DFT results

| Formula | Space group | System | Method | Remark | Result |
|---|---|---|---|---|---|
| tungsten hemicarbide | P$\bar{3}$1m | B atom occupying a C lattice site (site 1 of 2), 1 in every 9 substituted | SCAN | doubtful: it includes the strain energy of another functional's geometry | substitutional energy -0.07 eV |
| L11 PtCu | - | neutral Pt-on-Cu antisite defect, 32-atom host supercell, Pt-rich regime | PET-MAD-S 1.6 (machine-learned potential) | - | defect formation energy -0.03 eV |
| ordered Sb$_{2}$Se$_{1.5}$Te$_{1.5}$ | P1 | - | PBE+D3(BJ) | - | lattice parameter a 4.148 Å; b 7.163 Å; lattice constant c 10.08 Å; volumetric mass density 6.320 g/cc; average distance from each atom to its closest neighbor 2.879 Å; mean Se–neighbor distance (3 nearest neighbors) 2.820 Å |
| (11$\bar{2}$0) thallium arsenic selenide surface | R3m | 9.8 Å thin film | HSE06@PBE | - | electron affinity (EA) 3.39 eV |
| β-MoB2 | R-3m | neutral B vacancy (site 2 of 2), 24-atom cell, B-rich | DFT-PBEsol | - | defect formation energy 0.84 eV |
| Ca$_{2}$TiSnO$_{6}$ | P4/mmm | - | rSCAN | doubtful | m$_{e}$* 1.89 m_e |
| (1 1 1) Al$_{3}$Ag surface | Pm$\bar{3}$m | 9.4 Å thin film | DFT-PBE | - | surface formation energy 0.57 J/m² |
| GeCSi$_{4}$ | C222$_{1}$ | - | PET-OMAD-S (machine-learned potential) | - | Hill shear modulus 71.98 GPa; aggregate Young's modulus Y (VRH) 177.6 GPa; highest zone-center phonon frequency of the computed cell 690.6 cm⁻¹; polycrystalline Poisson's ratio ν (Hill average) 0.234; empirically estimated Vickers hardness 10.87 GPa; polycrystalline P-wave velocity 7.868 km/s |
| Ni3Ga | Pm-3m | (111) surface, 6.1 Å film | DFT-PBE | - | density of states within about 0.2 eV of the Fermi energy 0.997 states/eV per atom; spin polarization ratio near the Fermi energy -53.31 %; largest atomic spin magnetic moment 0.353 Bohr magnetons |
| AlBN2 | Cm | neutral B vacancy (site 1 of 3), 36-atom cell | PBE+D3(BJ) | - | mean outward relaxation of the nearest neighbours around the defect 0.286 Å; largest displacement of a host atom 0.309 Å |
| YbMg2Bi2 | P-3m1 | neutral O interstitial, under -1.2% of biaxial strain in the (0001) plane, 30-atom cell | DFT-PBE | - | largest displacement of a host atom 0.794 Å |
| BeCo | Pm-3m | neutral Be-on-Co antisite, 32-atom cell, Co-rich | PET-OMat-S (machine-learned potential) | - | defect formation energy 0.49 eV |
| (11$\bar{2}$0) ordered AlP$_{0.4}$As$_{0.6}$ surface | R3m | 5.9 Å thin film | DFT (r2SCAN) | - | ionization potential 5.64 eV |
| (0 0 1) iron trigallide surface | P4$_{2}$/mnm | 6.6 Å thin film | DFT-PBE | doubtful | vacuum work function 4.29 eV |
| Pb2SnO3 | P21/m | - | DFT (LDA) | - | formation energy from the elements -1.40 eV atom⁻¹ |
| GeBi$_{2}$Te$_{4}$ | - | As atom occupying a Te lattice site (next to 3 Bi) in a sheet, 1 in every 16 substituted | DFT-PBE | - | substitutional energy 0.72 eV |
| ordered W$_{0.5}$Mo$_{0.5}$SeTe | P3m1 | neutral Se-on-W antisite defect, 24-atom supercell, referenced to the pure elements | rev-vdW-DF2 | - | defect formation energy 2.91 eV |
| MoW$_{2}$S$_{6}$ | Cm | ultrathin sheet, 1-layer | PBE+D3(BJ) | - | hole effective mass (harmonic mean over directions) 0.478 m_e |
| CoCu | P-6m2 | (11-20) surface, 8.6 Å film | DFT-PBE | - | density of states within about 0.2 eV of the Fermi energy 0.997 states/eV per atom; spin polarization ratio near the Fermi energy -68.05 %; largest atomic spin magnetic moment 1.789 Bohr magnetons |
| Pb$_{4}$SnS$_{4}$Te | Cm | neutral Te self-interstitial, 30-atom supercell | DFT-PBEsol | - | largest displacement of a host atom 0.949 Å |
| TaWSi$_{4}$ | Cmmm | - | DFT (r2SCAN) | - | formation energy from the elements -0.34 eV atom⁻¹ |
| (11$\bar{2}$0) MgCd$_{2}$O$_{3}$ surface | P3m1 | 7.0 Å thin film | DFT (r2SCAN) | - | electron affinity (EA) 4.28 eV |
| GeSc$_{2}$Se$_{2}$Te$_{2}$ | R3m | Cl atom occupying a Se lattice site (3-fold site), 1 in every 8 substituted | DFT (r2SCAN) | doubtful: it includes the strain energy of another functional's geometry | substitutional energy -0.36 eV |
| Li$_{3}$Au | Fm$\bar{3}$m | Ga atom occupying a Li lattice site (next to 8 Li), 1 in every 24 substituted | DFT-PBEsol | - | atomic volume change ΔΩ/Ω$_{0}$ -1.081 % |
| In$_{6}$TeS$_{2}$Se$_{3}$ | - | ultrathin sheet | HSE06@PBE | - | theoretical band gap 2.15 eV |
| CdPbO$_{2}$ | P4mm | - | PBE0@PBE | - | theoretical lowest direct band-gap energy E$_{dir}$ 3.675 eV |
| Ga4AlP5 | R3m | (11-20) surface, 3.8 Å film | DFT (LDA) | - | theoretical band gap 1.77 eV |
| (0 0 1) Zr$_{3}$CN$_{2}$ surface | I4/mmm | 20.8 Å thin film | DFT-PBE | - | vacuum work function 2.35 eV |
| ordered In$_{0.375}$Ga$_{0.625}$N | P3m1 | - | SCAN | - | theoretical largest eigenvalue gap in the neighborhood of the Fermi level 0.441 eV; theoretical HOMO-LUMO energy gap ΔE$_{HL}$ 0.441 eV |
| ordered InSe$_{0.5}$S$_{0.5}$ | R3m | - | PBE0@PBE | - | theoretical band gap 1.71 eV |
| CsCrAs2Te7 | C2 | - | DFT-PBE | doubtful: the run may have ended in a false, metastable or unconverged electronic or spin state | formation energy from the elements -0.03 eV atom⁻¹ |
| ordered Hf$_{0.5}$Zr$_{0.5}$S$_{2}$ | P$\bar{3}$m1 | - | DFT (LDA) | - | theoretical largest eigenvalue gap in the neighborhood of the Fermi level 0.580 eV; theoretical HOMO-LUMO energy gap ΔE$_{HL}$ 0.580 eV |